| crystal | symmetry | method | electrons per atom (filled shells, W 5d) | band centre from the valence band top (filled shells, W 5d) [eV] | electrons per atom (filled shells, O 2p) | band centre from the valence band top (filled shells, O 2p) [eV] |
|---|---|---|---|---|---|---|
| WO3 (tungsten trioxide) | Cmcm | r²SCAN | 3.0 | -4.51 | 4.8 | -2.84 |